Calculated properties

We ran r2SCAN+rVV10 on TiO2 (anatase, 16 f.u.) with Zn on 1 of the Ti sites and 2 H in interstitial positions (most stable arrangement identified, P1 cell fully relaxed at 0 GPa) (remark: not checked against measurements) and found that its O contribution to the valence band maximum is 0.84, its Zn contribution to the valence band maximum is 0.11, its Ti contribution to the valence band maximum is 0.05 and its Ti weight at the conduction band minimum (CBM) is 0.98.